DFT results

optPBE-vdW gives SrAgIn2 [R-3m] a second-order elastic constant C13 of 24.09 GPa, a second-order elastic constant C33 of 40.36 GPa, a second-order elastic constant C44 of 19.47 GPa, a ν_H of 0.301, a polycrystalline longitudinal sound velocity of 3.090 km/s and a speed of sound (shear waves, polycrystal) of 1.649 km/s.
r2SCAN predicts that the (112̄0) face of hexagonal Nb₄AlGeC₂ [P6̄m2, No. 187] (film thickness 4.7 Å) has a specific surface energy of 2.40 J m⁻².
r2SCAN+SOC predicts that a neutral Ge interstitial in Y2Zn6Ge3 [P31m] (33-atom cell, from the pure elements) (remark: doubtful: it includes the strain energy of another functional's geometry) has a formation energy E_f of 2.95 eV.
PBEsol predicts that orthorhombic TaNb₂Mo₂Si₁₀ [Fmmm, No. 69] has a mean atomic volume of 14.0 Å^3/atom.
r2SCAN predicts that a Re substitutional on Zr in orthorhombic zirconium oxide (ZrO₂) [Pca2₁, No. 29] (1-in-8 replacement) has a unit-cell parameter a of 5.330 angstrom, a unit-cell edge length b of 5.053 angstrom, a cell parameter along the c axis of 5.110 angstrom, an average distance from the dopant site to its 7 nearest neighbors of 2.162 angstrom and an atomic volume change ΔΩ/Ω_0 of 0.605 %.
HSE06 gives the (010) face of orthorhombic Lu₂S₂Te [Immm, No. 71] (film thickness 10.4 Å) an EA of 3.23 eV.
PBEsol+DMFT predicts that a neutral missing Mo atom in triclinic Ta₂Mo₂C₃ [P1̄, No. 2] (28-atom host supercell) has a largest long-lived d-shell local moment in the paramagnetic state of 0.135 Bohr magnetons and a largest equal-time local magnetic moment of any d shell of 1.746 Bohr magnetons.
r2SCAN predicts that tetragonal Pd₄As [P4̄2₁c, No. 114] has a unit-cell parameter a of 5.207 angstrom, a cell parameter along the c axis of 5.712 angstrom, a mass per unit volume of 10.73 g cm⁻³, a ⟨d_NN⟩ of 2.463 angstrom and a shortest interatomic distance d_min of 2.463 angstrom.
LDA gives triclinic Al₄GaN₃As₂ [P1, No. 1] (remark: doubtful: it includes the strain energy of another functional's geometry) a mixing energy relative to Ga₅N₃As₂ and Al₅N₃As₂ in the C2 structure of 17.69 meV/atom.
HSE06 predicts that the (100) face of tetragonal Ta₄AlGe [I422, No. 97] (film thickness 12.5 Å) has a calculated band-gap energy of 0.00 eV.
HSEsol predicts that neutral antisite Sb on the As sublattice (site 3 of 4) in rhombohedral Ga₄BAs₄Sb [R3m, No. 160] (40-atom host supercell) has a calculated energy of the lowest unoccupied state relative to the highest occupied state of 0.000 eV.
HSE12 gives a (001) film of TaNb2 (about 10 Å thick, with Ni for the outermost Nb) a near-Fermi-level density of states (DOS, window half-width ≈ 0.2 eV) of 0.836 states/eV per atom.
LDA predicts that monoclinic Zr₄SnSiGe₂ [Cm, No. 8] has a near-Fermi-level density of states (DOS, window half-width ≈ 0.4 eV) of 0.363 states/eV per atom.
MACE-MPA-0 (machine-learned potential) predicts that cubic TaCoGe [P4̄3m, No. 215] has a formation enthalpy of -0.14 eV/atom.
PET-OMat-S (machine-learned potential) predicts that orthorhombic Ti₄Hf₂Ir₄Co₂AlGa₃ [Fmm2, No. 42] has a compression modulus of 164 GPa.
HISS+SOC predicts that the (110) face of tetragonal MgHfZrZn [P4mm, No. 99] (film thickness 4.4 Å) (remark: doubtful: it includes the strain energy of another functional's geometry) has a specific surface energy of 1.50 J m⁻².